crystal	symmetry	case	functional	remark	result
ordered In₀.₇₅Ga₁.₂₅O₃	Ia-3d, No. 230	neutral vacant O site (Va_O), at the O-rich extreme	DFT (r2SCAN)	-	formation energy 4.3 eV
SrBi2O4	C2/m	(60-1) surface, ending in Bi over O (out of 4 O), half a plane of O, Bi, Sr, Bi, half a plane of O, 3 O (out of 4 O), Bi and Sr, from the bulk band edges	hybrid DFT (HSE06)	-	CBM depth below vacuum 1.8 eV
ordered Ga₀.₂₅Al₀.₇₅N	Pmn2₁, No. 31	Si atom occupying a Ga lattice site (Si_Ga), in the growth regime where the defect forms most readily	r2SCAN with HSE06 band edges	-	formation energy at the VBM for charge state +1 -2.59 eV; formation energy at the VBM for charge state 0 2.32 eV
sulvanite-type Cu₃NbTe₄(110) slab	-	terminated by a half-occupied layer of Cu₂Te₂ over CuNbTe₂	r2SCAN+rVV10	-	tensile surface stress τ averaged over in-plane directions 0.1 N/m
CaFe₄O₆(130) slab	Cmcm, No. 63	terminated by a half-occupied layer of CaO over O	r2SCAN+U	-	outward relaxation of surface O atoms relative to the slab center 0.01 Å; outward relaxation of surface Ca atoms relative to the slab center -0.07 Å
AlN	-	Ce atom occupying an Al lattice site (Ce_Al), in the growth regime where the defect forms most readily	r2SCAN with HSE06 band edges	-	formation energy at the VBM for charge state +1 0.23 eV; formation energy at the VBM for charge state 0 3.19 eV; formation energy at the VBM for charge state -1 8.68 eV; formation energy at the VBM for charge state -2 14.84 eV
A-type La₂O₃	-	O–Ge complex (Oᵢ–Ge_La)	hybrid DFT (HSE06)	the host may rearrange around Ge_La–O_i(-3)	metastable (2-/3-) defect level above the top of the valence band 2.76 eV; metastable (2-/3-) defect level below the bottom of the conduction band 2.55 eV
Ba₂TeI₂	P-3m1, No. 164	-	r2SCAN+rVV10	-	theoretical band gap 2.8 eV
Ag₂ZnI₄(010) slab	Pmn2₁, No. 31	terminated by 2 I over Zn, from the bulk band edges	hybrid DFT (HSE06)	-	ionization potential 7.0 eV
Cu2CdSiSeS3	Cm	S vacancy, site 2a at 0.89 0 0.74	r2SCAN with HSE06 band edges	-	(2+/0) defect level above the top of the valence band 0.40 eV; (2+/0) defect level below the bottom of the conduction band 1.69 eV; (0/-) defect level above the top of the valence band 2.03 eV; (0/-) defect level below the bottom of the conduction band 0.06 eV
Y₂FeAl₄Ge₂(101) slab	I4/mmm, No. 139	terminated by Al over Ge	DFT (r2SCAN)	-	tensile surface stress τ averaged over in-plane directions 1.0 N/m
alpha-Al2O3	R-3c	Cl on O's site next to Zr on Al's site	hybrid DFT (HSE06)	shallow levels aren't counted	highest stable charge state 2 e
HfSiO4	I41/amd	Y on Hf's site next to interstitial H	hybrid DFT (HSE06)	-	association energy ((Y_Hf–Hᵢ)⁺ from Y_Hf⁰ + Hᵢ⁺, positive = bound) 0.23 eV; association energy ((Y_Hf–Hᵢ)⁰ from Y_Hf⁻ + Hᵢ⁺, positive = bound) 0.50 eV; association energy ((Y_Hf–Hᵢ)²⁻ from Y_Hf⁻ + Hᵢ⁻, positive = bound) -0.26 eV
ScMgAu₂Zn₂(10-11) slab	P-3m1, No. 164	terminated by a half-occupied layer of Sc over Zn	DFT (r2SCAN)	-	outward relaxation of surface Sc atoms relative to the slab center -0.44 Å
B2 SmCd(111) slab	-	terminated by a half-occupied layer of Cd over Sm	DFT (r2SCAN)	-	electron work function 3.1 eV
BaMgBiF	P4/nmm	F vacancy	r2SCAN+rVV10 with HSE06 band edges	-	unpaired-spin count for q = +1 0.00; unpaired-spin count for q = 0 1
ordered AgInTe₁.₅Se₀.₅	C2, No. 5	-	r2SCAN+rVV10	-	formation energy from the elements -0.4 eV atom⁻¹
titanite-type CaGe2O5	C2/c	interstitial H, in the growth that favours it most	r2SCAN with HSE06 band edges	-	formation energy with the Fermi level at midgap 0.30 eV
In₂Se(010) slab	Pnnm, No. 58	terminated by a half-occupied layer of In over Se, In, In, Se, In, In, Se, In, In, Se and 2 In	r2SCAN+rVV10	-	electron work function 4.1 eV
ordered In₀.₇₅Al₀.₂₅Sb	I-42m, No. 121	-	r2SCAN+rVV10 with HSE06 band edges	-	n-type Fermi-level limit below the conduction band edge -0.43 eV
CuAlGeS4	I-4	(110) surface, ending in half a plane of GeS2 over CuAlS2, from the bulk band edges	DFT (r2SCAN)	-	CBM depth below vacuum 4.0 eV
Pb₀.₇₅Sn₀.₂₅O	P4/nmm, No. 129	randomly substituted solid solution	r2SCAN+rVV10	-	cell volume per atom 19 A^3/atom
Si2N2O	Cmc21	O on N's site next to interstitial H	hybrid DFT (HSE06)	O_N–H_i(+2) is lower with its parts further apart	(2+/0) defect level above the top of the valence band 1.92 eV; (2+/0) defect level below the bottom of the conduction band 4.69 eV
MnPd5S	P4/mmm	(100) surface, ending in half a plane of MnPd2 over Pd3S	DFT (r2SCAN)	-	outward relaxation of surface Mn atoms relative to the slab center -0.17 Å; outward relaxation of surface Pd atoms relative to the slab center -0.09 Å